Simulation summary

r²SCAN+rVV10//rev-vdW-DF2 run on the reaction CH2C(C)CH2O* + O* → CH2C(C)CHO* + OH* on Ru(10-15) (remark: the same calculation in rev-vdW-DF2 missed its lab check) finished: activation energy relative to the separately adsorbed reactants = 1.56 eV
rev-vdW-DF2 run on surface step Rh(CH2CHCH2)* + O* → Rh* + CH2CH(CH2)O* on a Rh(211) surface (remark: this method missed its lab check) finished: activation energy relative to the separately adsorbed reactants = 1.91 eV
RPBE//rev-vdW-DF2 run on conversion of adsorbed CH3NCH2 and adsorbed oxygen into adsorbed CH3NCH and adsorbed OH on Mo(110) (remark: a lower path, on which other bonds change too, may exist) finished: activation energy relative to the separately adsorbed reactants = 1.58 eV
r²SCAN+rVV10//rev-vdW-DF2 run on the reaction WHF5* + H* → WF5* + H2* on W(110) (remark: the same calculation in rev-vdW-DF2 missed its lab check; only an estimate, as no saddle converged) finished: activation energy relative to the separately adsorbed reactants = 0.78 eV
rev-vdW-DF2 run on the reaction NH2* + O* → NH* + OH* on N/Ti-terminated TiN(100) (remark: this method missed its lab check; the top lies below the separated reactants or products) finished: activation energy relative to the separately adsorbed reactants = 0.63 eV
optB88-vdW//rev-vdW-DF2 run on surface step Pt(CH3)* + H* → Pt* + CH4* on a Pt(111) surface (remark: the same calculation in rev-vdW-DF2 missed its lab check; the saddle is only one stage's, and another may be higher; DFT didn't follow the whole path) finished: activation energy relative to the separately adsorbed reactants = 0.42 eV
optB88-vdW//rev-vdW-DF2 run on reaction Co(tmeda)Cl2* + SiH3* → Co(tmeda)Cl* + SiH3Cl* on Co/Si-terminated CoSi(100), tmeda: tetramethylethylenediamine (remark: the same calculation in rev-vdW-DF2 missed its lab check; the barrier may be far too high, as the path may not begin at the reactant's lowest pose) finished: activation energy relative to the separately adsorbed reactants = 0.52 eV
optB88-vdW//rev-vdW-DF2 run on Al(C2H5)3* + TiF4* -> Al(C2H5)3F* + TiF3* on γ-TiAl(110) with Al termination (remark: the same calculation in rev-vdW-DF2 missed its lab check; only an estimate, as no saddle converged) finished: activation energy relative to the separately adsorbed reactants = 0.73 eV
r²SCAN+rVV10//rev-vdW-DF2 run on conversion of adsorbed CHCHCHCHCHCHCHCH and adsorbed oxygen into adsorbed CHCHCHCHCHCHCCH and adsorbed OH on Cu(111) (remark: the same calculation in rev-vdW-DF2 missed its lab check) finished: activation energy relative to the separately adsorbed reactants = 1.33 eV
RPBE//rev-vdW-DF2 run on step in which adsorbed WF6 and adsorbed SiCl3 react to give adsorbed WF5 and adsorbed SiCl3F on Si-terminated tetragonal WSi2(112) (remark: a much lower path may exist; further bonds break past the saddle) finished: activation energy relative to the separately adsorbed reactants = 1.94 eV
RPBE//rev-vdW-DF2 run on reaction RuF5* + Si* → RuF4* + SiF* on Ru/Si-terminated CsCl-type RuSi(110) (remark: the barrier may be too low, as DFT didn't follow the whole path) finished: activation energy relative to the separately adsorbed reactants = 1.11 eV
r²SCAN+rVV10//rev-vdW-DF2 run on the reaction CoH(PF3)4* + H* → Co(PF3)4* + H2* on Si-terminated CoSi2(111) (remark: the same calculation in rev-vdW-DF2 missed its lab check; probably too high; only an estimate, as no saddle converged) finished: activation energy relative to the separately adsorbed reactants = 1.87 eV
optB88-vdW//rev-vdW-DF2 run on step CH3OH* + Cl* → CH3O* + HCl* on Ir(111) with a preadsorbed Cl coverage of 7.8 nm⁻², lateral cell area: 1.03 nm² (remark: the same calculation in rev-vdW-DF2 missed its lab check on clean surfaces' barriers; the layer rearranges into a higher form than its reference, and a lower one may exist; the barrier may be too high, as the path starts above the reactants' lowest state; the search may have missed a lower arrangement of the layer) finished: activation energy relative to the separately adsorbed reactants = 1.31 eV, reverse barrier height, Eb,rev, from products at infinite separation on the surface = 0.33 eV
rev-vdW-DF2 run on the reaction RhH* + H* → Rh* + H2* on Al/Rh-terminated RhAl(110) (remark: this method missed its lab check; only an estimate, as no saddle converged) finished: activation energy relative to the separately adsorbed reactants = 1.35 eV
r²SCAN+rVV10//rev-vdW-DF2 run on the reaction Sc(acac)2* + H* → Sc(acac)* + Hacac* on Sc/Si-terminated ScSi(010) (axes c < a < b), Hacac: acetylacetone (enol), acac: acetylacetonate (remark: the same calculation in rev-vdW-DF2 missed its lab check; the program warned about an electronic state; the saddle is only one stage's, and another may be higher; DFT didn't follow the whole path) finished: activation energy relative to the separately adsorbed reactants = 3.43 eV
r²SCAN+rVV10//rev-vdW-DF2 run on reaction ScCp2Cl* + Al* → ScCp2* + AlCl* on Al/Sc-terminated Al3Sc(111) (remark: the same calculation in rev-vdW-DF2 missed its lab check) finished: activation energy relative to the separately adsorbed reactants = 0.53 eV